First-principles data

compound & space group & system & theory & result \\
\hline
LuWO4 & P2/c & biaxially strained by +1.6% in the (010) plane & r2SCAN & lowest zone-center optical phonon frequency (negative if imaginary) 83.80 cm^-1 \\
CsRbCd2P2 & P4mm & biaxially strained by +1.6% in the (001) plane & r2SCAN & lowest zone-center optical phonon frequency (negative if imaginary) 59.99 cm^-1 \\
In3Se2SF3 & R32 & - & r2SCAN & lowest zone-center optical phonon frequency (negative if imaginary) -136.8 cm^-1; one-third of the trace of the high-frequency dielectric tensor 6.443; directionally averaged long-wavelength refractive index 2.538 \\
BaPdN & P4_2/mmc & - & MACE-MPA-0 (machine-learned potential) & lowest zone-center optical phonon frequency (negative if imaginary) 59.26 cm^-1 \\
Cs2RbMg3H9 & R-3m & - & SevenNet-0 (machine-learned potential) & lowest zone-center optical phonon frequency (negative if imaginary) 50.67 cm^-1 \\
Sn5C2Ge3 & Cm & - & r2SCAN & lowest zone-center optical phonon frequency (negative if imaginary) 53.50 cm^-1 \\
InGaAl4N6 & Cm & - & PET-OMat-S (machine-learned potential) & lowest zone-center optical phonon frequency (negative if imaginary) 111.1 cm^-1 \\
Ag2PbBr4 & C2/m & biaxially strained by -0.75% in the (010) plane & PBEsol & lowest zone-center optical phonon frequency (negative if imaginary) 11.20 cm^-1 \\
chalcopyrite BeSiN2 & - & biaxially strained by +1% in the (110) plane & r2SCAN & lowest zone-center optical phonon frequency (negative if imaginary) 454.0 cm^-1; κl,avg (300 K) 145.2 W/(m·K); phonon thermal conductivity κph in the plane normal to c at 300 K 136.5 W/(m·K); phonon thermal conductivity along the c-axis at 300 K 162.7 W/(m·K); mean phonon thermal conductivity κph at 300 K, excluding phonon-isotope scattering 151.3 W/(m·K) \\
NaPdO6Br & P312 & - & LDA & lowest zone-center optical phonon frequency (negative if imaginary) 179.0 cm^-1; one-third of the trace of the high-frequency dielectric tensor 5.791; directionally averaged long-wavelength refractive index 2.406 \\
CdB2SiO6 & R-3 & - & revPBE0 & lowest zone-center optical phonon frequency (negative if imaginary) 140.7 cm^-1 \\
Rb2LiScF6 & Fm-3m & - & r2SCAN & lowest zone-center optical phonon frequency (negative if imaginary) 103.5 cm^-1; one-third of the trace of the high-frequency dielectric tensor 2.227; directionally averaged long-wavelength refractive index 1.492; ne − no 0.000 \\